Q: What does DFT-r2SCAN give for Ti₂ZrHfC₂N₂ (C2/m)?
A: The E_f is -1.5 eV per atom.

Task: estimate the rev-vdW-DF2 result for InAlB₆N₆P₂ (C2).
Answer: E_f -0.5 eV per atom

Task: estimate the SCAN+rVV10 result for ZrHf₅O₆ (P6̄).
Answer: E_f -2.9 eV per atom

Task: estimate the DFT-HSE06 result for SnTaO3 (C2) (remark: doubtful: it includes the strain energy of another functional's geometry).
Answer: E_f -2.2 eV per atom

Task: estimate the DFT-r2SCAN result for Zn₄Pt₅Zr (P4/mmm).
Answer: E_f -0.7 eV per atom

Q: What does DFT-PBEsol give for Hf2Zr2TaNb3Sn4 (C2)?
A: The E_f is -0.4 eV per atom.

Task: estimate the DFT (LDA) result for Li₃PTe₄ (Pmn2₁) (remark: doubtful: it includes the strain energy of another functional's geometry).
Answer: E_f -0.4 eV per atom

Q: What does PET-MAD-S 1.6 (machine-learned potential) give for Sn₄CuAuPd (P2/m)?
A: The E_f is -0.2 eV per atom.

Task: estimate the WC result for Al₂Sc₃As₃Se₃ (Pmm2).
Answer: E_f -0.9 eV per atom

Q: What does MACE-MPA-0 (machine-learned potential) give for distrontium stannate (P4₂/ncm)?
A: The E_f is -2.5 eV per atom.

Q: What does PET-OMat-S (machine-learned potential) give for FeCo2NiPd (P-1)?
A: The E_f is 0.0 eV per atom.

Q: What does DFT-PBEsol give for WNb₃C₄ (Fmm2)?
A: The E_f is -0.2 eV per atom.